First-principles data

Calculations on gallium-site tin paired with a vacancy on the zinc sublattice in ZnGaInO₄ (P2/m) (Ga and Zn ordered in rows, charge 0, spin 1/2, about C1 symmetry, nucleus: In with 6 O at 2.13 to 2.21 Å, 2.2 Å from the atom with the most spin) with HSE06 (remark: this charge is never the stable one) yield an e²Qq/h of ¹¹⁵In of 145 MHz, an asymmetry parameter η of 0.31, an integrated spin magnetization in the atom's Voronoi volume of -0.006 electrons, a s-projected spin magnetization within the atom's PAW sphere of -0.005 electrons, a p-projected spin magnetization within the atom's PAW sphere of -0.006 electrons and a d-projected spin magnetization within the atom's PAW sphere of 0.002 electrons. Calculations on N on O's site next to N on O's site in bixbyite In2O3 (Ia-3) (charge +3, spin 1/2, about C1 symmetry, nucleus: In with 5 O at 2.09 to 2.18 Å, 3.58 Å from the atom with the most spin) with HSE06 yield an e²Qq/h of ¹¹⁵In of 317 MHz, an asymmetry parameter η of 0.07, an integrated spin magnetization in the atom's Voronoi volume of 0.004 electrons, a p-projected spin magnetization within the atom's PAW sphere of 0.001 electrons and a d-projected spin magnetization within the atom's PAW sphere of 0.001 electrons.